Crystal	Space group	Functional	Electron effective mass along a direction 9° from the reciprocal axis c* [mₑ]	Electron effective mass perpendicular to that direction [mₑ]
Ba4AsPBr2	P2/m	r2SCAN+rVV10	0.46	0.47